Computed values

| crystal | symmetry | case | method | remark | result |
|---|---|---|---|---|---|
| rhombohedral Nb7Co6 | R-3m, rhombohedral | (0001) face | BEEF-vdW, on RPBE's structures | - | H adsorption energy (BEEF-vdW) -0.91 eV; E_ads of OH (BEEF-vdW) -1.99 eV; ΔE_H* − ΔE_OH* (BEEF-vdW) 1.08 eV |
| NdSeCl | P21/c | - | hybrid DFT (HSE06) | 4f levels left out | calculated bandgap energy 3.14 eV |
| tetragonal BaNb7O9 | P4/mmm, tetragonal | (001) face | RPBE | - | ΔE_ads of undissociated H2O at the RPBE level -0.57 eV |
| orthorhombic strontium indate | Pnma, orthorhombic | substitutional chromium impurity at the indium site | r2SCAN, against HSE06's band edges | - | position of the defect's donor level below E_CBM 1.68 eV; ionization energy of the deepest defect level, measured from the nearer band edge 1.68 eV |